Crystal & Space group & Functional & Remark & Alloy formation enthalpy from the Fm3̄m parent compounds CrFe₂Si and MoFe₂Si [meV per atom] \\
\hline
Cr2MoFe6Si3 & Immm & MACE-MPA-0 (machine-learned potential) & doubtful: the cell and its end members may not have kept one structure & 0.390 \\